ordered In0.125Ga0.125Al0.75P0.75As0.25 (No. 8) by DFT (LDA) => excess enthalpy over a mechanical mixture of R3m GaAl$_3$P$_3$As and R3m InAl$_3$P$_3$As -1.400 meV per atom